Calculated properties

formula; case; functional; remark; result
(1̄11) surface of monoclinic HfO₂, hydroxylated with 2.3 terminal and 2.3 bridging OH groups per nm², after exchange of OH for Br at 0.8 per nm²; recoil ejection of Br from the surface, one trajectory with 5.641 eV imparted along the outward normal to the topmost atom, Br, held to the surface by 3 Br-Hf bonds, 1.31 nm² surface cell at 0 K; r2SCAN molecular dynamics; -; "normal kinetic energy of the Br atom at 14.8 fs 5.17 eV; normal kinetic energy of the Br atom at 29.8 fs 4.50 eV; normal kinetic energy of the Br atom at 44.8 fs 3.96 eV; normal kinetic energy of the Br atom at 61.3 fs 3.53 eV; normal kinetic energy of the Br atom at 79.3 fs 3.17 eV"
Br-modified Mo(110) (10.7 Br nm⁻² added to the bare surface); recoil ejection of Br from the surface, outermost Br atom with 1 Br-Mo bond to the surface, 2.502 eV recoil along the outward surface normal, 0.84 nm² cell, 0 K, single trajectory; r2SCAN molecular dynamics; the fragment may still share charge with the slab where its flight was stopped; "normal kinetic energy of the Br atom at 23.08 fs 2.22 eV; normal kinetic energy of the Br atom at 43.15 fs 1.88 eV; normal kinetic energy of the Br atom at 69.83 fs 1.47 eV; normal kinetic energy of the Br atom at 100.22 fs 1.12 eV; normal kinetic energy of the Br atom at 128.87 fs 0.89 eV; normal kinetic energy of the Br atom at 164.87 fs 0.73 eV"
Br-modified Cu(110) (8.4 Br nm⁻² added to the bare surface); recoil ejection of Br from the surface, Br atom 0.16 Å below the topmost atom, with 5 Br-Cu bonds to the surface, 3.157 eV recoil along the outward surface normal, 0.72 nm² cell, 0 K, single trajectory; r2SCAN molecular dynamics; may be off, as the trajectory didn't conserve energy well; "normal kinetic energy of the Br atom at 21.55 fs 2.70 eV; normal kinetic energy of the Br atom at 39.99 fs 2.14 eV; normal kinetic energy of the Br atom at 65.42 fs 1.53 eV; normal kinetic energy of the Br atom at 95.85 fs 1.04 eV; normal kinetic energy of the Br atom at 125.35 fs 0.73 eV; normal kinetic energy of the Br atom at 167.2 fs 0.49 eV"